| formula | space group | case | theory | ionization potential [eV] |
|---|---|---|---|---|
| TlHF$_2$ (100) | I4/mcm | 8.8 Å thick layer | r²SCAN | 7.0 |